DFT results

Task: estimate the optB88-vdW//rev-vdW-DF2 result for adsorbed SiHI2 on the silicon-terminated (111) surface of CoSi2 already bearing 6.3 CH2CHCH2 per square nanometer (cell cross-section 1.12 nm^2) (remark: the same calculation in rev-vdW-DF2 missed its lab check on clean surfaces; the surface itself rearranges; only a state on top of the layer, and a chemisorbed one may have been missed; the search may have missed a lower arrangement of the layer).
Answer: formation energy referenced to gas-phase HI, SiH4 and H2 -0.83 eV

Q: What does rev-vdW-DF2 give for a bilayer of HfSSe (S-Hf-Se from the bottom) on HfS2 in AbC CaB stacking (sites lettered from the bottom, anions in capitals, strained to a common lattice) (remark: not checked against measurements)?
A: The out-of-plane potential difference (top minus bottom, in vacuum) is -4.1 mV.

Task: estimate the r2SCAN result for Hf (space group P63/mmc) (in tension along [2-1-10], other stresses relaxed) (remark: this method missed its lab check).
Answer: tensile σ_ideal (first true-stress peak) 6.87 GPa and normalised ideal strength σid/E 0.043

Task: estimate the harmonic transition-state theory on optB88-vdW//rev-vdW-DF2 result for the reaction SiClF* → SiCl* + F* on Mo/Si-terminated tetragonal MoSi2(110) (remark: the same calculation in rev-vdW-DF2 missed its lab check on barriers).
Answer: log₁₀ of the forward rate constant kf (s⁻¹) at 200 °C 3.7, log₁₀ of the forward rate constant kf (s⁻¹) at 300 °C 5.4, log₁₀ of the forward rate constant kf (s⁻¹) at 400 °C 6.5 and log10 of the backward rate constant in site⁻¹ s⁻¹ at 300 °C and unit coverages 7.5

Task: estimate the rev-vdW-DF2 result for the band of the Si-O stretch of OH bonded to Si (mixed with the bend of OH bonded to Si; motion of the slab's own bonds; the lower in wavenumber of 2 such; one mode per cell) at the reacting site after the step O-H* + Hf(MeCp)2Me(OMe) → O-Hf(MeCp)2Me* + MeOH on α-cristobalite SiO2(101) with 4.9 single silanols per nm² (1.6 nm² cell) (remark: the product may have lower forms).
Answer: mean bond length ⟨r⟩ of the stretching bonds 1.636 angstrom

Task: estimate the harmonic transition-state theory on r²SCAN+rVV10//rev-vdW-DF2 result for the step in which adsorbed CH2CHO and adsorbed O react to give adsorbed CH2CO and adsorbed OH on Pt(111) (remark: the same calculation in rev-vdW-DF2 missed its lab check on barriers).
Answer: log10 of the forward rate coefficient in s⁻¹ per surface site at 200 °C, for unit coverages of the reactants 0.4, log10 of the forward rate coefficient in s⁻¹ per surface site at 300 °C, for unit coverages of the reactants 2.7, log10 of the forward rate coefficient in s⁻¹ per surface site at 400 °C, for unit coverages of the reactants 4.4 and log10 of the backward rate constant in site⁻¹ s⁻¹ at 300 °C and unit coverages -2.6

Q: What does r²SCAN+rVV10//rev-vdW-DF2 give for the reaction SiCl2CH3* → CH3* + SiCl2* on Si-terminated HfSi(210) (axes b < c < a) (remark: the same calculation in rev-vdW-DF2 missed its lab check)?
A: The ETS − EIS, with the adsorbed reactant as initial state is 1.45 eV.

Task: estimate the LAK on r²SCAN geometries result for an O atom (bonded to 3 In; 3.54 Å from the defect) at interstitial H (charge -1; as a hydroxyl; nearest metals Ga at 2.5 Å, Zn at 2.7 Å, In at 2.7 Å, Ga at 3.0 Å and In at 3.0 Å) in amorphous In-Ga-Zn oxide (In:Ga:Zn = 1:4:1) (remark: such values missed their lab check; a learned potential made the glass; it may ionize in a larger cell; metals trap two of the electrons, and in HSE06 such forms are almost never as stable as charge +1; includes a lasting rearrangement of the glass; the sign means little, as η is near 1).
Answer: oxygen-17 quadrupolar coupling C_Q -3.02 MHz

Task: estimate the r²SCAN ΔSCF on r²SCAN+rVV10 geometries result for a C atom (bonded to O and 2 C, and to O of the surface) of intact adsorbed hexafluoroacetylacetone (enol) on fluorinated monoclinic HfO2(001), with 7.6 bridging F per nm² (coverage 0.95 per nm²) (remark: not checked against measurements; one of several forms of this termination; the surface is metastable, as it has a lower form; at best metastable, as a reacted form is lower).
Answer: C 1s ΔBE (ref. C in gas-phase hfacH, bonded to O and 2 C, bonds to non-H atoms 1.31, 1.36 and 1.52 Å) 0.40 eV, initial-state part of the C 1s shift (relative to C bonded to O and 2 C in gaseous Hhfac, 1.31, 1.36 and 1.52 Å from its heavy neighbours) 1.35 eV and final-state (screening) part of the C 1s shift (relative to C bonded to O and 2 C in gaseous Hhfac, 1.31, 1.36 and 1.52 Å from its heavy neighbours) -0.95 eV

Q: What does r²SCAN+rVV10 give for the reaction O-H* + SnMe4 → O-SnMe3* + CH4 (first ligand exchange) on hydroxylated α-Al2O3(0001) with 15.3 bridging OH per nm² (slab area 1.37 nm² per cell)?
A: The newly formed Sn–O bond distance in the final state is 1.99 angstrom.

Q: What does harmonic transition-state theory on optB88-vdW//rev-vdW-DF2 give for the reaction MoCp2Cl2* → Mo(cyclo[CCHCHCHCH])CpCl2* + H* on Mo(110) precovered with 6.8 Cl per nm² (cell cross-section 1.75 nm^2) (remark: the same calculation in rev-vdW-DF2 missed its lab check on clean surfaces' barriers; an adsorbed state may be short-lived; may be too fast, as any rise to the separated fragments isn't counted)?
A: The log₁₀ of the forward rate constant kf (s⁻¹) at 200 °C is 4.8, the log₁₀ of the forward rate constant kf (s⁻¹) at 300 °C is 6.1 and the log₁₀ of the forward rate constant kf (s⁻¹) at 400 °C is 7.0.

Task: estimate the DD-PBE0 on HSE06 geometries result for the vacancy–W complex (V_Zr–W_Hf) in ZrHfO4 (space group Pc) (polar orthorhombic phase, Hf and Zr in alternate (001) planes, charge -3, spin 1/2, about C1 symmetry, nucleus: Zr with 7 O at 2.03 to 2.26 Å, 3.75 Å from the atom with the most spin) (remark: hardly checked against measurements for such a metal; the isotropic part is numerically unsure by about 3 MHz; the isotropic part lacks core polarization).
Answer: isotropic ⁹¹Zr HFCC -6.99 MHz

Q: What does r²SCAN on HSE06 geometries give for the vacancy–Sr complex (V_O–Sr_Zr) in monoclinic ZrO2 (space group P21/c) (charge -1, spin 1/2, on the O site with 3 Zr at a mean 2.09 Å, about C1 symmetry, nucleus: Zr with 6 O at 2.07 to 2.18 Å, with the most spin) (remark: hardly checked against measurements for such a metal; the orbital term is left out, and may be large; the isotropic part lacks core polarization; in a test radical the isotropic part was over 25% off the all-electron value)?
A: The ⁹¹Zr anisotropic hyperfine coupling constant b (A∥ = a + 2b) is -14.4 MHz.

Task: estimate the rev-vdW-DF2 result for the reaction Ir(C2H4)2(Cp)* → Ir(C2H4)(Cp)* + C2H4* on Ir(211) precovered with 4.4 CO per nm² (cell cross-section 1.82 nm^2) (remark: this method missed its lab check on clean surfaces' barriers; an adsorbate's ring lies on the surface, and has nearly left its metal; the barrier may be far too high, as the path may not begin at the reactant's lowest pose).
Answer: ETS − EIS, with the adsorbed reactant as initial state 0.84 eV and reverse reaction barrier with respect to separately adsorbed products 1.95 eV

Q: What does PBEsol on HSE06 geometries give for F on O's site next to Li on Ga's site in beta-Ga2O3 (space group C2/m) (charge +1, spin 1, on the Ga site with 4 O at a mean 1.84 Å and the O site with 3 Ga at a mean 1.91 Å, about Cs symmetry, nucleus: Li with 3 O at 1.83 to 1.93 Å and 1 F at 1.88 Å, part of the defect, 1.93 Å from the atom with the most spin)?
A: The isotropic HFCC of ⁷Li is -1.90 MHz, the anisotropic ⁷Li hyperfine constant b (A∥ = a + 2b) is -0.90 MHz, the CQ(⁷Li) is 0.13 MHz and the site spin magnetisation (Voronoi-cell integration) is -0.004 electrons.

Task: estimate the PBEsol + non-self-consistent spin-orbit coupling on rescaled r²SCAN geometries result for a free-standing 1.19 nm thick (111) film of Au (space group Fm-3m) (5 atomic layers, with 6.8 O atoms/nm² adsorbed in an ordered layer on the top face, 300 K, current along [10-1]) (remark: not checked against measurements; partly reconstructed from the ideal cut).
Answer: ballistic conductance per unit width 8.71 G₀/nm, conductance per unit cross-section in the ballistic limit 0.573 ×10¹⁵ S/m², ballistic conductance per unit area relative to bulk 0.625, σ/σ_bulk in the constant relaxation time approximation with τ = τ_bulk 0.464 and fraction of the adsorbate-free film's ballistic conductance along the same lattice direction 0.604

Task: estimate the r²SCAN+rVV10 result for a gain peak (mostly the Ge-H stretch of GeH bonded to three Ge) in the infrared difference spectrum (after less before, reacting groups only, field normal to the surface, 20 cm-1 line width) of the step Ge-H* + Hf(NMe2)4 → Ge-Hf(NMe2)3* + HNMe2 on Ge(111) with 100% of its topmost atoms present as Ge–H (one H each) (supercell cross-section 1.2 nm²) (remark: the product may have lower forms).
Answer: vibrational frequency in the harmonic approximation 2026 cm⁻¹

Q: What does PBEsol give for a cluster of 6 Ta atoms on the clean β-Si3N4(0001) surface (minimum-energy configuration found, non-reacted with the surface) (remark: the same calculation in r2SCAN+rVV10 missed its lab check; an atom lies within the surface; rests on an intact structure that is metastable against reacting with the surface; a cluster reacted with the surface in this method; the surface is metastable, as it has a lower form; the flat form isn't level)?
A: The excess energy per atom relative to the bulk metal is 1.02 eV, the binding energy per atom relative to free atoms (positive = bound) is 7.91 eV, the ΔE of fission into supported clusters of size 4 and 2 is -2.39 eV and the ΔE of fission into supported clusters of size 3 and 3 is -1.91 eV.

Q: What does r2SCAN give for lithium interstitial in amorphous Ta50C25N25 (relaxed from the largest voids, site-averaged) (remark: this method missed its lab check; a learned potential made the glass; other atoms move most in some hops; the glass settled further at some sites; single hops understate the barrier to diffusion)?
A: The minimum single-hop barrier is 1.81 eV and the solution energy at the transition state of the lowest-barrier hop (bulk Li reference) is 1.28 eV.

Task: estimate the harmonic transition-state theory on r²SCAN+rVV10//rev-vdW-DF2 result for the reaction ScI* + H* → Sc* + HI* on Sc/Si-terminated ScSi(010) (axes c < a < b) (remark: the same calculation in rev-vdW-DF2 missed its lab check on barriers; a lower minimum lies just before the saddle; the saddle is mainly another motion than the bond's breaking).
Answer: log10 of the forward rate coefficient in s⁻¹ per surface site at 200 °C, for unit coverages of the reactants -20.2, log10 of the forward rate coefficient in s⁻¹ per surface site at 300 °C, for unit coverages of the reactants -14.3 and log10 of the forward rate coefficient in s⁻¹ per surface site at 400 °C, for unit coverages of the reactants -10.1

Q: What does r²SCAN on HSE06 geometries give for the O–Ti complex (O_i–Ti_Si) in 4H-SiC (4H polytype, charge +1, spin 1/2, on the quasi-cubic site of Si, about Cs symmetry, nucleus: C with 1 O at 1.37 Å, 2 Si at 1.84 Å and 1 Ti at 2.35 Å, with the most spin)?
A: The site spin magnetisation (Voronoi-cell integration) is 0.538 electrons.

Q: What does r²SCAN-D4//ωB97X-D3(BJ) give for the gas-phase dissociative electron attachment e⁻ + W(CO)5(SMe2) → W(CO)5⁻ + Me2S (remark: not checked against measurements)?
A: The thermochemical onset at 0 K is -0.76 eV.

Task: estimate the harmonic transition-state theory on r²SCAN+rVV10//rev-vdW-DF2 result for *CH3I → *CH3 + *I on Mo5Si3(110) (Si-terminated) (remark: the same calculation in rev-vdW-DF2 missed its lab check on barriers).
Answer: log₁₀ of the forward rate constant kf (s⁻¹) at 200 °C 6.2, log₁₀ of the forward rate constant kf (s⁻¹) at 300 °C 7.4, log₁₀ of the forward rate constant kf (s⁻¹) at 400 °C 8.2, log10 of the backward rate constant in site⁻¹ s⁻¹ at 300 °C and unit coverages -6.7 and log10 of the reactive uptake coefficient per gas-surface collision at T = 300 °C -0.2

Task: estimate the r²SCAN+rVV10 on rev-vdW-DF2 geometries result for an ordered monolayer of the amine C6H7N (R-NH2 → RNH2*, R = phenyl) on (10-10) face of bare ruthenium (molecules packed at 3.49 per nm², 2 to a cell) (remark: this kind of calculation missed its lab check; such changes were mostly too negative; a ring has leant over, and binds through its carbons).
Answer: work function shift ΔΦ on coating -2.02 eV